Simulation summary

Calculations on Al5Ni3Pt2 (space group C2/m) (biaxially strained by +3% in the (001) plane, cell otherwise fixed) with HSE06 yield a DOS within ~0.2 eV of E_F of 0.299 states/eV per atom, a ΔE vs. the undeformed cell of 28.39 meV per atom and a mean in-plane stress (negative in compression) of 10.81 GPa. Calculations on C6H5FN2 (space group P-1) with DD-RSH-CAM yield a calculated band gap of 6.34 eV. With M06-SX, we obtain for PbSn2Mg2Te5 (space group I4mm) a calculated lowest direct bandgap of 0.980 eV. Calculations on NiSr2TeO6 (space group Immm) (up-up-down spin configuration) with PBEsol+U yield a maximum atom-resolved spin moment of 1.810 Bohr magnetons and an energy relative to the FM-initialized state of -21.52 meV per Ni atom. With r2SCAN, we obtain for Zr3Ba4O10 (space group I4/mmm) (external pressure of 12 GPa) a lattice parameter a of 4.108 Å, a unit-cell parameter c of 29.48 Å, a mass density of 6.561 g cm⁻³, a mean nearest-neighbour (NN) spacing of 2.209 Å, a shortest Zr–neighbor distance in the first coordination shell of 2.054 Å and a distance from zirconium to the furthest atom in its first coordination sphere of 2.081 Å. Calculations on BaHSeBr (space group P6_3mc) with r2SCAN yield an enthalpy of formation of -1.56 eV atom⁻¹. With rev-vdW-DF2, we obtain for Bi2CuAgO2S2 (space group P-4m2) (remark: without LO-TO splitting) a top zone-centre optical mode of 426 cm⁻¹. With PET-MAD-S 1.6 (machine-learned potential), we obtain for Pd4SrO8 (space group R-3m) (ε_biax = -3% in the (0001) plane) a ΔE vs. the undeformed cell of 22.64 meV per atom and a mean in-plane stress (negative in compression) of -8.416 GPa. With LDA, we obtain for gamma′-trinickel aluminide (space group Pm-3m) a volume per atom of 10.6 Å³/atom. With rVV10, we obtain for Sn2Nb2S7Se (space group P3m1) a volume per atom of 22.1 Å³/atom. With HSE06, we obtain for Pb3CaGe2O8 (space group C2) (+0.5% [010] uniaxial strain) a distance from calcium to the furthest atom in its first coordination sphere of 2.516 Å and an avg. transverse strain ε_T of -0.058 %. With vdW-DF-cx, we obtain for ReV2S6 (space group Cm) (+1.5% [010] uniaxial strain) a DOS within ~0.2 eV of E_F of 0.432 states/eV per atom. With MACE-MPA-0+D3(BJ) (machine-learned potential), we obtain for Mg4Hg2S3Se3 (space group P3m1) (remark: without LO-TO splitting) a top zone-centre optical mode of 370 cm⁻¹. Calculations on HfSn4Se10 (space group P-3m1) (-4.5% uniaxial strain along [1-100], other dimensions held) with r2SCAN+D3(BJ) yield a calculated band gap of 0.36 eV. With PBEsol, we obtain for MnSr3N3 (space group P6_3/m) (ε_biax = -0.5% in the (0001) plane) a net spin moment of 0.17 μB per atom. Calculations on Hg2Mg3SeTe4 (space group R3m) (ε_biax = -2% in the (0001) plane) with PBEsol yield a CBM effective mass of 0.06 m_0.